Relaxed structures from a DFT study of SiH2CH3 adsorbed on Ru/Si-terminated CsCl-type RuSi(110) precovered with 3.1 PF3 per nm²

They can include metastable forms and reference structures, such as a clean host or a free molecule. Learned potentials proposed many of the starting structures, and made any amorphous part.

A slab (CF9H5P3Ru32Si33), relaxed in rev-vdW-DF2 with the first 32 atoms held:
83
Lattice="10.1525 0 0 -3.3842 9.5719 0 0 0 22.5" pbc="T T F"
Ru 0.846 1.196 6
Si 3.384 1.196 6
Ru 5.922 1.196 6
Si 8.46 1.196 6
Si 0 3.59 6
Ru 2.538 3.59 6
Si 5.076 3.59 6
Ru 7.614 3.59 6
Ru -0.846 5.982 6
Si 1.692 5.982 6
Ru 4.23 5.982 6
Si 6.768 5.982 6
Si -1.692 8.375 6
Ru 0.846 8.375 6
Si 3.384 8.375 6
Ru 5.922 8.375 6
Si 0 0 8.072
Ru 2.538 0 8.072
Si 5.076 0 8.072
Ru 7.614 0 8.072
Ru -0.846 2.393 8.072
Si 1.692 2.393 8.072
Ru 4.23 2.393 8.072
Si 6.768 2.393 8.072
Si -1.692 4.786 8.072
Ru 0.846 4.786 8.072
Si 3.384 4.786 8.072
Ru 5.922 4.786 8.072
Ru -2.538 7.179 8.072
Si 0 7.179 8.072
Ru 2.538 7.179 8.072
Si 5.076 7.179 8.072
Ru 0.775 1.242 10.139
Ru 5.866 1.242 10.129
Ru 7.674 3.547 10.139
Ru 4.207 6.004 10.101
Ru 5.989 8.331 10.134
Ru 0.864 8.369 10.094
Si 3.394 8.392 10.125
Si 3.37 1.18 10.162
Si 8.439 1.17 10.166
Si 0.005 3.597 10.2
Ru 2.555 3.57 10.166
Si 5.096 3.61 10.158
Ru -0.859 5.986 10.17
Si 1.695 5.982 10.201
Si 6.757 5.962 10.169
Si -1.682 8.399 10.154
Ru 2.519 0.025 12.087
Ru 5.926 4.79 12.097
Ru 4.209 9.525 12.073
Si 1.683 2.386 12.232
Si 6.761 2.383 12.216
Si -1.687 4.777 12.242
Si 3.449 4.777 12.2
Ru 2.49 7.154 12.195
Si -0.031 7.252 12.183
Si 6.756 9.559 12.211
Ru 0.888 4.774 12.261
Si 5.015 7.14 12.278
Si 1.676 9.509 12.267
Ru 4.259 2.357 12.355
Ru 9.26 2.369 12.363
Ru 7.616 7.17 12.357
H 0.906 4.837 14.021
Si 1.708 6.296 14.305
P 9.231 2.193 14.579
P 4.246 2.282 14.56
P 7.52 7.254 14.563
H 0.569 6.977 15.003
F 4.595 0.935 15.311
F 0.164 1.312 15.321
F 7.961 1.566 15.284
H 3.843 5.364 15.273
F 6.154 7.606 15.286
F -1.73 8.285 15.344
F 2.925 2.611 15.368
F 5.223 3.222 15.376
F 7.862 5.973 15.421
F -0.79 3.473 15.494
C 2.926 5.824 15.661
H 3.209 6.761 16.168
H 2.463 5.154 16.4

A slab (CF9H5P3Ru32Si33), relaxed in rev-vdW-DF2 with the first 32 atoms held:
83
Lattice="10.1525 0 0 -3.3842 9.5719 0 0 0 22.5" pbc="T T F"
Ru 0.846 1.196 6
Si 3.384 1.196 6
Ru 5.922 1.196 6
Si 8.46 1.196 6
Si 0 3.59 6
Ru 2.538 3.59 6
Si 5.076 3.59 6
Ru 7.614 3.59 6
Ru -0.846 5.982 6
Si 1.692 5.982 6
Ru 4.23 5.982 6
Si 6.768 5.982 6
Si -1.692 8.375 6
Ru 0.846 8.375 6
Si 3.384 8.375 6
Ru 5.922 8.375 6
Si 0 0 8.072
Ru 2.538 0 8.072
Si 5.076 0 8.072
Ru 7.614 0 8.072
Ru -0.846 2.393 8.072
Si 1.692 2.393 8.072
Ru 4.23 2.393 8.072
Si 6.768 2.393 8.072
Si -1.692 4.786 8.072
Ru 0.846 4.786 8.072
Si 3.384 4.786 8.072
Ru 5.922 4.786 8.072
Ru -2.538 7.179 8.072
Si 0 7.179 8.072
Ru 2.538 7.179 8.072
Si 5.076 7.179 8.072
Ru 0.904 1.152 10.132
Ru 5.982 1.155 10.145
Ru 2.494 3.616 10.117
Ru 7.554 3.628 10.128
Ru -0.808 5.953 10.111
Ru 0.816 8.408 10.147
Ru 5.861 8.42 10.145
Si 3.402 1.222 10.168
Si 8.474 1.216 10.159
Si -0.014 3.567 10.156
Si 5.062 3.568 10.159
Si 1.69 5.974 10.191
Ru 4.271 5.961 10.152
Si 6.781 6.007 10.163
Si -1.71 8.36 10.154
Si 3.383 8.374 10.185
Ru 4.236 2.399 12.102
Ru 9.298 2.383 12.083
Ru -2.537 7.185 12.092
Si -0.001 0.005 12.223
Si 1.694 2.438 12.243
Si 6.771 2.39 12.225
Si -1.651 4.802 12.215
Si 3.438 4.77 12.229
Ru 2.487 7.097 12.186
Si -0.041 7.231 12.189
Si 5.052 7.167 12.242
Si 1.69 9.545 12.246
Ru 2.535 0.03 12.344
Ru 0.837 4.776 12.255
Ru 5.961 4.789 12.346
Ru 7.609 0 12.373
H 0.678 4.788 13.982
Si 1.625 6.2 14.282
P 6.175 4.783 14.545
P 2.467 0.113 14.553
P 7.702 0.059 14.589
H 0.509 6.948 14.954
F 7.601 4.605 15.209
F 1.705 1.303 15.269
F 5.621 9.144 15.341
F 3.805 0.221 15.387
F 7.542 1.435 15.352
F 5.43 3.684 15.402
H 3.164 4.546 15.37
F 5.741 6.049 15.389
F -1.587 8.51 15.364
F 3.28 8.804 15.45
C 2.597 5.426 15.698
H 3.29 6.152 16.144
H 1.881 5.108 16.471

A slab (CF9H5P3Ru32Si33), relaxed in rev-vdW-DF2 with the first 32 atoms held:
83
Lattice="10.1525 0 0 -3.3842 9.5719 0 0 0 22.5" pbc="T T F"
Ru 0.846 1.196 6
Si 3.384 1.196 6
Ru 5.922 1.196 6
Si 8.46 1.196 6
Si 0 3.59 6
Ru 2.538 3.59 6
Si 5.076 3.59 6
Ru 7.614 3.59 6
Ru -0.846 5.982 6
Si 1.692 5.982 6
Ru 4.23 5.982 6
Si 6.768 5.982 6
Si -1.692 8.375 6
Ru 0.846 8.375 6
Si 3.384 8.375 6
Ru 5.922 8.375 6
Si 0 0 8.072
Ru 2.538 0 8.072
Si 5.076 0 8.072
Ru 7.614 0 8.072
Ru -0.846 2.393 8.072
Si 1.692 2.393 8.072
Ru 4.23 2.393 8.072
Si 6.768 2.393 8.072
Si -1.692 4.786 8.072
Ru 0.846 4.786 8.072
Si 3.384 4.786 8.072
Ru 5.922 4.786 8.072
Ru -2.538 7.179 8.072
Si 0 7.179 8.072
Ru 2.538 7.179 8.072
Si 5.076 7.179 8.072
Ru 0.833 1.202 10.088
Ru 7.619 3.582 10.089
Ru 4.217 5.997 10.108
Ru 0.859 8.371 10.103
Si 3.368 1.179 10.162
Ru 5.923 1.192 10.175
Si 8.471 1.211 10.162
Si -0.01 3.576 10.166
Ru 2.552 3.576 10.158
Si 5.094 3.608 10.156
Ru -0.864 5.99 10.155
Si 1.69 5.975 10.191
Si 6.754 5.962 10.166
Si -1.685 8.4 10.153
Si 3.383 8.371 10.175
Ru 5.921 8.373 10.178
Ru 2.518 0.021 12.104
Ru 9.295 2.389 12.117
Ru 5.938 4.776 12.111
Si 0.025 0.002 12.215
Si 1.661 2.397 12.23
Si 6.765 2.416 12.211
Si -1.677 4.756 12.225
Si 3.441 4.781 12.211
Ru 2.488 7.119 12.189
Si 5.025 7.144 12.239
Si -0.025 7.246 12.184
Si 1.679 9.51 12.232
Ru 7.635 0.017 12.343
Ru 4.227 2.367 12.336
Ru 0.861 4.781 12.253
Ru 7.612 7.155 12.339
H 0.787 4.813 13.999
Si 1.671 6.257 14.302
P 7.761 0.224 14.538
P 4.107 2.237 14.532
P 7.567 7.024 14.542
H 0.538 6.973 14.981
F 7.276 1.556 15.245
F 9.167 0.167 15.266
F 4.454 0.878 15.27
F 2.727 2.483 15.271
H 3.759 5.308 15.348
F -1.919 5.793 15.28
F 6.176 6.936 15.299
F 4.987 3.192 15.43
F -1.937 8.165 15.416
F 3.619 8.783 15.484
C 2.787 5.672 15.701
H 2.297 4.89 16.297
H 2.968 6.54 16.352

A slab (CF9H5P3Ru32Si33), relaxed in rev-vdW-DF2 with the first 32 atoms held:
83
Lattice="10.1525 0 0 -3.3842 9.5719 0 0 0 22.5" pbc="T T F"
Ru 0.846 1.196 6
Si 3.384 1.196 6
Ru 5.922 1.196 6
Si 8.46 1.196 6
Si 0 3.59 6
Ru 2.538 3.59 6
Si 5.076 3.59 6
Ru 7.614 3.59 6
Ru -0.846 5.982 6
Si 1.692 5.982 6
Ru 4.23 5.982 6
Si 6.768 5.982 6
Si -1.692 8.375 6
Ru 0.846 8.375 6
Si 3.384 8.375 6
Ru 5.922 8.375 6
Si 0 0 8.072
Ru 2.538 0 8.072
Si 5.076 0 8.072
Ru 7.614 0 8.072
Ru -0.846 2.393 8.072
Si 1.692 2.393 8.072
Ru 4.23 2.393 8.072
Si 6.768 2.393 8.072
Si -1.692 4.786 8.072
Ru 0.846 4.786 8.072
Si 3.384 4.786 8.072
Ru 5.922 4.786 8.072
Ru -2.538 7.179 8.072
Si 0 7.179 8.072
Ru 2.538 7.179 8.072
Si 5.076 7.179 8.072
Ru 0.904 1.151 10.132
Ru 5.982 1.155 10.145
Ru 2.493 3.616 10.117
Ru 7.554 3.628 10.128
Ru -0.808 5.953 10.111
Ru 0.816 8.408 10.147
Ru 5.861 8.42 10.145
Si 3.402 1.222 10.168
Si 8.474 1.216 10.159
Si -0.014 3.567 10.155
Si 5.062 3.568 10.16
Si 1.69 5.974 10.191
Ru 4.271 5.961 10.152
Si 6.781 6.006 10.163
Si -1.71 8.36 10.154
Si 3.383 8.374 10.186
Ru 4.235 2.399 12.102
Ru 9.299 2.383 12.083
Ru -2.538 7.185 12.092
Si -0.001 0.005 12.223
Si 1.694 2.438 12.242
Si 6.771 2.389 12.224
Si -1.651 4.801 12.214
Si 3.437 4.77 12.229
Ru 2.487 7.097 12.186
Si -0.042 7.231 12.189
Si 5.052 7.166 12.243
Si 1.69 9.544 12.246
Ru 2.535 0.029 12.344
Ru 0.837 4.776 12.256
Ru 5.96 4.788 12.346
Ru 7.609 0.001 12.372
H 0.682 4.789 13.982
Si 1.624 6.203 14.283
P 6.176 4.782 14.545
P 2.464 0.111 14.554
P 7.703 0.06 14.589
H 0.507 6.949 14.954
F 7.602 4.603 15.208
F 1.7 1.299 15.269
F 7.565 1.439 15.35
F 5.615 9.126 15.34
F 3.801 0.22 15.389
F 5.431 3.683 15.403
H 3.166 4.552 15.379
F 5.744 6.048 15.389
F -1.59 8.506 15.362
F 3.269 8.822 15.451
C 2.597 5.434 15.701
H 3.29 6.163 16.142
H 1.882 5.12 16.476

A slab (F9P3Ru32Si32), relaxed in rev-vdW-DF2 with the first 32 atoms held:
76
Lattice="10.1525 0 0 -3.3842 9.5719 0 0 0 22.5" pbc="T T F"
Ru 0.846 1.196 6
Si 3.384 1.196 6
Ru 5.922 1.196 6
Si 8.46 1.196 6
Si 0 3.59 6
Ru 2.538 3.59 6
Si 5.076 3.59 6
Ru 7.614 3.59 6
Ru -0.846 5.982 6
Si 1.692 5.982 6
Ru 4.23 5.982 6
Si 6.768 5.982 6
Si -1.692 8.375 6
Ru 0.846 8.375 6
Si 3.384 8.375 6
Ru 5.922 8.375 6
Si 0 0 8.072
Ru 2.538 0 8.072
Si 5.076 0 8.072
Ru 7.614 0 8.072
Ru -0.846 2.393 8.072
Si 1.692 2.393 8.072
Ru 4.23 2.393 8.072
Si 6.768 2.393 8.072
Si -1.692 4.786 8.072
Ru 0.846 4.786 8.072
Si 3.384 4.786 8.072
Ru 5.922 4.786 8.072
Ru -2.538 7.179 8.072
Si 0 7.179 8.072
Ru 2.538 7.179 8.072
Si 5.076 7.179 8.072
Ru 0.787 1.238 10.149
Ru 5.872 1.24 10.131
Ru 2.591 3.545 10.131
Ru 7.671 3.55 10.148
Ru -0.904 6.017 10.131
Ru 4.224 5.987 10.089
Ru 5.982 8.341 10.132
Ru 0.852 8.372 10.089
Si 3.374 1.174 10.165
Si 8.442 1.172 10.176
Si 0.017 3.615 10.174
Si 5.089 3.614 10.166
Si 1.695 5.986 10.165
Si 6.751 5.964 10.165
Si -1.673 8.395 10.168
Si 3.38 8.371 10.167
Ru 2.544 0.005 12.109
Ru 0.866 4.809 12.091
Ru 5.92 4.797 12.108
Ru 2.535 7.178 12.127
Ru 4.215 9.546 12.095
Si 1.693 2.411 12.213
Si 6.764 2.364 12.215
Si -1.673 4.793 12.215
Si 6.746 9.558 12.214
Ru 4.241 2.398 12.332
Si 3.376 4.811 12.272
Ru -2.528 7.178 12.334
Si 0.027 7.18 12.271
Si 5.047 7.173 12.268
Si 1.696 9.543 12.269
Ru 9.301 2.4 12.363
P 4.253 2.439 14.55
P -0.811 2.399 14.581
P -2.532 7.211 14.552
F 2.894 2.56 15.346
F -0.134 3.601 15.342
F 5.03 3.602 15.285
F 6.321 7.631 15.342
F -1.516 8.155 15.307
F -0.087 1.226 15.353
F 4.857 1.232 15.367
F 7.986 2.369 15.39
F 7.926 5.885 15.355
